First-principles data

* Cu4NiRu (space group #123): HSE06 hybrid DFT volume 11.9 Å³/atom
* InNSr (space group #129), (100) facet, slab thickness = 3.8 Å: r2SCAN meta-GGA ionization energy 2.80 eV